When the (011) surface plane of In5Al7S18 (indium aluminum sulfide) in P1, No. 1 is calculated with r²SCAN, the surface energy is 0.49 J/m2. We ran r²SCAN on intermetallic Mo2Pd in C2/m, No. 12 and found that its shear modulus is 85 GPa and its Young's modulus is 229 GPa. When La4O4NF in P2/m, No. 10 is calculated with r²SCAN, the net moment is 0.00 μB/atom. When Ag3As2O7 in C2/c, No. 15 is calculated with r²SCAN, the density is 5.27 g/cm³, the energy above competing phases is 16 meV/atom and the cohesive energy is 3.71 eV/atom. We ran HSE on NaAcOTe in P4/nmm, No. 129 and found that its calculated band gap is 3.19 eV. We ran r²SCAN on CaAlBO4 in Pnma, No. 62 and found that its density is 3.32 g/cm³, its energy above competing phases is 44 meV/atom and its cohesive energy is 6.43 eV/atom. When the (001) surface plane of HgZn13Ga2Al2S16Cl8 in P-4, No. 81 is calculated with HSE06, as a correction to r2SCAN+rVV10, the ionisation energy by HSE06 at the most stable face is 9.06 eV and the electron affinity by HSE06 is 6.22 eV. We ran r²SCAN on the (111) surface plane of LuUO4 (lutetium uranium oxide) in I41/amd, No. 141 and found that its surface energy is 0.85 J/m2. We ran r2SCAN with the RPA's correction on a neutral platinum-site vacancy (VPt) in ThPt5Si (thorium platinum silicide) in P4/mmm, No. 123 and found that its energy of a vacancy of Pt with the RPA's correction is 1.40 eV. When InS2 in C2/m is calculated with optB86b-vdW, the density is 4.55 g/cm³ and the states at Fermi level is 0.429 per eV per atom. We ran r²SCAN on Cu17GaP9 in I-4m2 and found that its energy of formation is -0.12 eV/atom. We ran r2SCAN+U+rVV10 on sodium ferrite in Pmmn, No. 59 and found that its energy of formation is -1.76 eV/atom. Experiment gives Na2Fe2O4 (phase not stated) a formation enthalpy of -1330.5 kJ/mol (298 K).